DFT results

Within transition-state theory on rev-vdW-DF2//r2SCAN+rVV10 (no better than guessing on published processes), the initial uptake of tetrakis(dimethylamido)hafnium after the inhibitor 3-hexyne (100 Pa; a layer with a one-molecule gap in each cell wherever it stays) on bare Co(0001) as against amorphous HfO₂ with 6.7 × 10¹⁴ OH/cm² (P_prec = 10 Pa) (remark: this method missed its lab check on sticking probabilities; first steps on ideal surfaces, not a film's selectivity; one patch of a glass that a learned potential made; this approach missed its lab check on selectivity; uptake on Co(0001) is rough) is found to have an orders of magnitude by which uptake on Co(0001) is faster than on HfO₂ at 150 °C of -12.9, an orders of magnitude by which uptake on Co(0001) is faster than on HfO₂ at 250 °C of -12.2 and an orders of magnitude by which uptake on Co(0001) is faster than on HfO₂ at 350 °C of -11.5.